Simulation summary

tetragonal Ba2CuWO6 [I4/mmm, No. 139], at 300 kelvin | r2SCAN | κ_lat: 5.1 W/m-K | isotope-pure lattice thermal conductivity (LTC): 5.1 W/m-K | κ_L at 100 nm grain size: 3.9 W/m-K | lattice thermal diffusivity (D_lat): 2.0 mm²/s | constant-volume volumetric heat capacity ρc_v: 2.51 MJ/(m³ K) | specific-heat-weighted anharmonic phonon linewidth in percent of frequency: 2.1
monoclinic Mg2Sn2AsP3 [C2, No. 5], at 600 kelvin | r²SCAN+rVV10 | κ_lat: 6.4 W/m-K | isotope-pure lattice thermal conductivity (LTC): 6.5 W/m-K | κ_L at 100 nm grain size: 3.3 W/m-K | lattice thermal diffusivity (D_lat): 4.1 mm²/s | constant-volume volumetric heat capacity ρc_v: 1.58 MJ/(m³ K) | specific-heat-weighted anharmonic phonon linewidth in percent of frequency: 1.9
rhombohedral Sc2Se3 (scandium sesquiselenide) [R-3, No. 148], at 300 kelvin | r2SCAN | lattice thermal conductivity along the a axis: 4.8 W/m-K | κ_L along b: 4.8 W/m-K | c-axis phonon thermal conductivity k_ph: 3.4 W/m-K
BaPdSe2 [Cmcm], at 300 K | r²SCAN+rVV10 | κ_lat: 1.5 W/m-K | isotope-pure lattice thermal conductivity (LTC): 1.5 W/m-K | κ_L at 100 nm grain size: 1.2 W/m-K | lattice thermal diffusivity (D_lat): 1.0 mm²/s | constant-volume volumetric heat capacity ρc_v: 1.42 MJ/(m³ K) | specific-heat-weighted anharmonic phonon linewidth in percent of frequency: 2.6
triclinic Ho2Cu(SO4)2(TeO3)2 [P-1, No. 2], at 600 kelvin | r2SCAN | κ_lat: 1.3 W/m-K | isotope-pure lattice thermal conductivity (LTC): 1.3 W/m-K | κ_L at 100 nm grain size: 1.2 W/m-K | lattice thermal diffusivity (D_lat): 0.47 mm²/s | constant-volume volumetric heat capacity ρc_v: 2.79 MJ/(m³ K) | specific-heat-weighted anharmonic phonon linewidth in percent of frequency: 5.7
rhombohedral TlGdSe2 [R-3m, No. 166], at 600 kelvin | r²SCAN+rVV10 | lattice thermal conductivity along the a axis: 0.83 W/m-K | κ_L along b: 0.83 W/m-K | c-axis phonon thermal conductivity k_ph: 0.57 W/m-K
orthorhombic K2CoSe2 [Ibam, No. 72], at 300 kelvin | r²SCAN+rVV10 | lattice thermal conductivity along the a axis: 1.2 W/m-K | κ_L along b: 0.90 W/m-K | c-axis phonon thermal conductivity k_ph: 1.9 W/m-K
m-MgB12C2, at 300 kelvin | r2SCAN | κ_lat: 43 W/m-K | isotope-pure lattice thermal conductivity (LTC): 49 W/m-K | κ_L at 100 nm grain size: 20 W/m-K | lattice thermal diffusivity (D_lat): 17 mm²/s | constant-volume volumetric heat capacity ρc_v: 2.44 MJ/(m³ K) | specific-heat-weighted anharmonic phonon linewidth in percent of frequency: 0.28
Ga2SbP [P-4m2], at 300 K | r²SCAN+rVV10 | κ_lat: 29 W/m-K | isotope-pure lattice thermal conductivity (LTC): 29 W/m-K | κ_L at 100 nm grain size: 10 W/m-K | lattice thermal diffusivity (D_lat): 18 mm²/s | constant-volume volumetric heat capacity ρc_v: 1.58 MJ/(m³ K) | specific-heat-weighted anharmonic phonon linewidth in percent of frequency: 0.73
HgCdTeSe [R3m], at 300 K | r²SCAN+rVV10 | κ_lat: 0.91 W/m-K | isotope-pure lattice thermal conductivity (LTC): 0.91 W/m-K | κ_L at 100 nm grain size: 0.72 W/m-K | lattice thermal diffusivity (D_lat): 0.71 mm²/s | constant-volume volumetric heat capacity ρc_v: 1.28 MJ/(m³ K) | specific-heat-weighted anharmonic phonon linewidth in percent of frequency: 7.3
trigonal Ba3ZnNb2O9 (barium zinc niobium oxide) [P-3m1, No. 164], at 300 kelvin | r2SCAN | κ_lat: 3.8 W/m-K | isotope-pure lattice thermal conductivity (LTC): 3.8 W/m-K | κ_L at 100 nm grain size: 3.1 W/m-K | lattice thermal diffusivity (D_lat): 1.5 mm²/s | constant-volume volumetric heat capacity ρc_v: 2.48 MJ/(m³ K) | specific-heat-weighted anharmonic phonon linewidth in percent of frequency: 2.5
X1-lutetium monosilicate, at 300 kelvin | r2SCAN | lattice thermal conductivity along the a axis: 3.0 W/m-K | κ_L along b: 4.7 W/m-K | c-axis phonon thermal conductivity k_ph: 3.8 W/m-K; vs experiment: Lu2SiO5 (monoclinic C, C2/c): thermal conductivity 5.3 W/(m K) (single crystal)